Calculated properties

According to r2SCAN+rVV10 shifted to the HSE06 gap, triclinic C13H16N4OS (P-1) has an absorption threshold for vertical transitions at α = 1 μm⁻¹ of 3.32 eV, a theoretical excess of the optical onset over the energy gap of 0.19 eV, an absorption threshold for vertical transitions at α = 10 μm⁻¹ of 3.84 eV, a direct optical absorption coefficient α at λ = 589 nm of 0.00 per μm and a maximum theoretical PV efficiency for a 0.5-micrometer-thick absorber (direct absorption only) of 2.3 %.
At the r²SCAN level, trigonal BaZn2F6 (P-31m) shows an average Bader volume of Ba of 26.1 Å3, an average Bader volume of Zn of 8.6 Å3 and an average Bader volume of F of 15.7 Å3.